When a vacancy on the Zn sublattice (VZn) in zincite (ZnO) (charge +1, spin 3/2, about C3v symmetry, nucleus: Zn with 4 O at 1.91 to 2.00 Å, 3.29 Å from the atom with the most spin, mean of 3 alike) is calculated with HSE06, the quadrupole coupling eQVzz/h of ⁶⁷Zn is -11.9 MHz, the field-gradient asymmetry η is 0.29, the net spin on the atom (in its Voronoi cell) is 0.000 electrons, the net s spin on the atom (in its PAW sphere) is -0.001 electrons, the net p spin on the atom (in its PAW sphere) is -0.001 electrons and the net d spin on the atom (in its PAW sphere) is 0.003 electrons.